Compound, Space group, System, Method, Remark, Result
AlN, P63mc, "interstitial N at the threading edge (a-type) dislocation, Burgers vector 1/3⟨11-20⟩, line along [0001], glide plane (1-100), core structure: 4 ring, one defect per 10.0 Å of line", HSE06 on r2SCAN geometries, not checked against measurements, "most stable charge state at the dislocation core with the Fermi level at mid-gap -1 e; equilibrium charge state q in the bulk for EF = E_VBM + Eg/2 -1 e; ε(+3/+2) − E_VBM,bulk at the core 1.26 eV; ε(+2/+1) − E_VBM,bulk at the core 1.33 eV; ε(+1/0) − E_VBM,bulk at the core 1.57 eV; ε(0/-1) − E_VBM,bulk at the core 1.96 eV"
short-circuited Mo(110)/ZrO₂(001)/Mo(110) capacitor with a polar Pca2_1 film, -, "8 cation planes thick, bcc Mo strained to fit the film, abrupt single-domain model, polarization counted from cubic fluorite, with 1/2 O added for each outermost cation at its top interface, polarized toward the top interface", r2SCAN+rVV10, not checked against measurements, "ΔΦBn (top interface, vs. stoichiometric interface) -0.02 eV"
metathesis reaction TiBr₄ + TiCl₄ → TiBr₃Cl + TiBrCl₃ in the gas phase, -, -, r2SCAN-D4//ωB97X-D3(BJ), not checked against measurements, 298 K reaction enthalpy -0.1 kJ mol⁻¹
ordered GeSe₀.₇₅S₀.₂₅, P1̄, "lead substituting for germanium (Pb_{Ge}), an ordered alloy, on the 2i site with 1 S + 2 Se neighbours at a mean 2.53 Å", DD-RSH-CAM, -, only stable charge state q 0.00 e
an S vacancy with added H near the interface of amorphous HfO2 on monolayer MoS2, -, 1.5 Å into the monolayer MoS2 from interface 1, HSE06+D3(BJ), one site in one model; one charge is only metastable; the passivant doesn't stay bonded at the defect; its depth differs with its charge; this method missed its lab check, -1/-2 transition energy above the valence-band top of single-layer MoS₂ 2.81 eV
aqueous [Rh(NH3)5(H2O)]³⁺, -, "octahedral, singlet", ωB97M-V/SMD//B3LYP-D4 with no outer waters, -, lowest Rh–N(ammine) Wiberg bond index 0.41; highest Rh-NH3 Wiberg bond index 0.51; rhodium–water Wiberg bond order (WBO) 0.27
amorphous ternary oxide containing indium and zinc in a mole ratio of 1 to 5, -, "Zn atom (bonded to 4 O; 3.10 Å from the defect) at interstitial H (charge -1; as a hydroxyl; nearest metals Zn at 2.4 Å, Zn at 2.5 Å, Zn at 2.7 Å, Zn at 2.8 Å and Zn at 2.8 Å)", r2SCAN meta-GGA, "not checked against measurements; a learned potential made the glass; it may ionize in a larger cell; metals trap two of the electrons, and in HSE06 such forms are almost never as stable as charge +1; without the cell's charged background, about 0.2 eV higher per unit of positive charge; with the core hole its sign may differ", initial-state ΔBE(Zn 1s) vs. the Zn mean in the defect-free film 0.14 eV; initial-state zinc 1s core-electron binding energy minus that of the same atom without the defect -0.01 eV
amorphous Ga₂O₃ (a-Ga₂O₃), -, "O atom (bonded to 3 Ga; 1.84 Å from the defect) at an O vacancy holding two H (charge +2; as one H on metal and a hydroxyl; the missing O was bonded to 3 Ga; nearest metals Ga at 1.9 Å, Ga at 2.3 Å, Ga at 2.5 Å, Ga at 2.7 Å and Ga at 2.9 Å)", r2SCAN meta-GGA, "not checked against measurements; a learned potential made the glass; without the cell's charged background, about 0.2 eV higher per unit of positive charge; with the core hole its sign may differ", initial-state ΔBE(O 1s) vs. the O mean in the defect-free film 0.64 eV; initial-state oxygen 1s core-electron binding energy minus that of the same atom without the defect 0.35 eV
alpha-quartz GeO₂, P3₁21, "hydrogen–nitrogen complex (Hᵢ–N_{O}), charge +1, spin 1/2, about C1 symmetry, nucleus: O with 2 Ge at 1.73 to 1.75 Å, 2.77 Å from the atom with the most spin", r2SCAN on HSE06 geometries, -, ¹⁷O quadrupolar coupling constant CQ -7.15 MHz; spin density integrated over the atom's Voronoi cell 0.031 electrons
amorphous InGaZnO4 with 6.9 OH per nm², -, "band of the bend of OH bonded to two Zn (the lower in wavenumber of 2 such; 2 modes per cell) at the reacting site after the step O-MoO2Cl* + H2O → O-MoO2(OH)* + HCl (earlier: MoO2Cl2 binds at O-H and loses Cl as HCl), 1.2 nm² cell", r2SCAN+rVV10, "such values missed their lab check in r2SCAN+rVV10; one small patch, and a learned potential made the glass; the product may have lower forms", harmonic vibrational frequency of the band's lowest mode 764 cm^-1; harmonic wave number of the uppermost mode in the band 780 cm^-1; ω_harm for an E-field along the surface normal 777 cm^-1; harmonic wavenumber ν̃ probed by an in-plane electric field 767 cm^-1
zircon-type HfSiO₄, -, "vacancy–silicon complex (v_{Hf}–Si_{Hf}), charge 0, spin 1, about C1 symmetry, nucleus: O with 1 Si at 1.70 Å and 1 Hf at 2.38 Å, 3.08 Å from the atom with the most spin", r2SCAN on HSE06 geometries, -, ¹⁷O quadrupolar coupling constant CQ -13.4 MHz; spin density integrated over the atom's Voronoi cell 0.807 electrons
alpha-GaN, -, "hydrogen–lithium complex (Hᵢ–Li_{Ga}), charge 0, spin 1/2, about Cs symmetry, nucleus: Li with 4 N at 1.89 to 2.39 Å, 1 H at 1.90 Å and 3 Ga at 2.59 to 2.69 Å, part of the defect, 2.12 Å from the atom with the most spin", DD-PBE0 on HSE06 geometries, -, a_iso(⁷Li) -1.22 MHz; ⁷Li dipolar hyperfine coupling T (A∥ = a_iso + 2T) 3.68 MHz; e²qQ/h for ⁷Li 0.43 MHz; spin density integrated over the atom's Voronoi cell 0.031 electrons
Al₀.₂₅Ga₀.₇₅As coherently grown on (001)-oriented GaAs, -, Al atom (bonded to 1 Ga at 2.39 Å and 3 As at 2.46 to 2.47 Å; bonded to the added Ga; 3.5 Å into the Al0.25Ga0.75As from the interface) at Ga on As's site (charge -2; 5.0 Å into the Al0.25Ga0.75As from the interface) in a stack, r2SCAN ΔSCF on HSE06 geometries, atoms' shifts narrowly missed their lab check; one small model of the interface; the alloy is an ordered stand-in; the frozen core made Al's shifts 12% off in test molecules, shift in the aluminum 2p core-electron binding energy from its mean inside the pristine Al₀.₂₅Ga₀.₇₅As -1.33 eV
hydroxylated α-Al₂O₃(0001) with a bridging OH density of 15.3 nm⁻², -, "band of the rock of CH3 bonded to Si (the 2nd highest in wavenumber of 3 such; 2 modes per cell) at the reacting site before the step O-SiMe3* + AlMe3 → O-AlMe2* + SiMe4 (earlier: SiMe3(NMe2) binds at O-H and loses NMe2 as HNMe2), 1.4 nm² cell", DFT (PBEsol), not checked against measurements, per-cell infrared absorption intensity for light polarized normal to the surface 4.3 km/mol
luzonite Ga₀.₇₅Al₀.₂₅As, -, "sulfur substituting for arsenic (S_{As}), an ordered alloy", r2SCAN meta-GGA, -, "Q_Bader(S), q = +1 -1.15 e"
4H-SiC, -, "oxygen–aluminum complex (O_{C}–Al_{Si}), in its lowest form at each charge", DD-r2SCAN, not checked against measurements, "V_rel (q = -1, EF = VBM) 5.7 Å3; charge-state -1 relaxation volume, Fermi level pinned to the conduction band edge 5.3 Å3; rate of change of the formation energy with equibiaxial tensile strain in (001), charge -1, Fermi level at the top of the valence band -124 meV/%; lowest slope of formation energy vs. tensile strain among defect orientations, uniaxial stress along [100], charge -1, Fermi level at the valence band maximum -141 meV/%; upper limit over orientations of the formation energy vs. tensile strain slope, uniaxial stress along [100], charge -1, Fermi energy at the valence band edge 13 meV/%"
amorphous In2O3, -, "In atom (bonded to 5 O at 2.08 to 2.21 Å), defect-free, quenched sample 6", HSE06 on r2SCAN geometries, "such values missed their lab check, which had only other elements; a learned potential made the glass; the sign means little, as η is near 1", indium-115 quadrupolar coupling C_Q -112 MHz
a-InGaZnO (In:Ga:Zn = 2:1:2), -, "In atom (bonded to 6 O; to 5 O without the defect; 2.91 Å from the defect) at an O vacancy (charge +2; the missing O was bonded to 2 In and 1 Zn; nearest metals In at 2.3 Å, Zn at 2.6 Å, Zn at 2.8 Å, In at 2.9 Å and Zn at 3.2 Å)", r2SCAN meta-GGA, "not checked against measurements; a learned potential made the glass; without the cell's charged background, about 0.2 eV higher per unit of positive charge; with the core hole its sign may differ", initial-state ΔBE(In 1s) vs. the In mean in the defect-free film 0.33 eV; initial-state indium 1s core-electron binding energy minus that of the same atom without the defect 0.02 eV
"CH₃CCHC* → CH₂CCHC* + H*, Al/Cu-terminated θ-CuAl₂(101)", -, -, optB88-vdW//rev-vdW-DF2, not checked against measurements, ΔE_rxn (species adsorbed separately) 0.72 eV
"fluorinated monoclinic HfO2(-111), with 18.3 F per nm², after 2.3 exchanges per nm² of O for 2 F", -, "one impact of a neutral 25 eV Ar atom, incident along the normal, on a line that passes 1.32 Å from F 1.0 Å above the top and 0.56 Å from Hf 0.5 Å below the top, slab at 0 K", r2SCAN molecular dynamics, "the total energy wasn't well conserved; one trajectory, not a mean", maximum O recoil energy in the slab 0.57 eV; maximum Hf recoil energy in the slab 3.86 eV; maximum F recoil energy in the slab 5.66 eV
a-InGaZnO (In:Ga:Zn = 2:1:3), -, "In atom (bonded to 5 O; to 6 O without the defect; 3.57 Å from the defect) at an O vacancy holding one H (charge -1; as H on metal; the missing O was bonded to 2 In and 1 Ga; nearest metals In at 1.9 Å, Ga at 1.9 Å, In at 2.4 Å, Zn at 2.6 Å and Zn at 3.3 Å)", HSE06 on r2SCAN geometries, "such values missed their lab check, which had only other elements; a learned potential made the glass; it may ionize in a larger cell; metals trap two of the electrons, and in HSE06 such forms are almost never as stable as charge +1", indium-115 quadrupolar coupling C_Q 171 MHz
alpha-TeO₂, P4₁2₁2, iridium substituting for tellurium (Ir_{Te}), r2SCAN with HSE06 band edges, such peaks were too low in GaN, emission peak energy for radiative electron capture in charge state 0 1.44 eV
A-type La₂O₃, -, "germanium–fluorine complex (Ge_{La}–F_{O}), charge +1, spin 1/2, on the O site with 6 La at a mean 2.73 Å, about Cs symmetry, nucleus: F with 5 La at 2.54 to 2.91 Å, part of the defect, 3.3 Å from the atom with the most spin", PBEsol on HSE06 geometries, this charge is never the stable one; in a test radical the isotropic part was over 25% off the all-electron value, a_iso(¹⁹F) 36.0 MHz; anisotropic ¹⁹F hyperfine constant b (A∥ = a + 2b) 5.09 MHz
non-crystalline HfAl₂O₅, -, "reaction Al-O + H2 → Al-H + H-O of one molecule with one Al-O bond, at one 1.79 Å bond picked as typical, with the attacked Al bonded to 4 O, and the leaving O to 1 Al and 2 Hf at angles of 120° and 128° to the bond", r2SCAN+rVV10, "barely checked against measurements; a learned potential made the glass; other bonds change too; probably about 0.2 eV too low, to judge by coupled cluster on molecules; the search is unsure in glasses with a metal; the attacked bond doesn't fully break", barrier height ΔE‡ relative to the infinitely separated molecule and glass 2.52 eV; ΔE‡ relative to the molecule's lowest minimum beside the bond 2.29 eV